First-principles data

TM predicts that Mg4ZrTiO8 (space group P-1) (remark: doubtful: it includes the strain energy of another functional's geometry) has an energy relative to the composition-weighted average of Mg2ZrO4 and Mg2TiO4 in their C2/m forms of 7.929 meV per atom.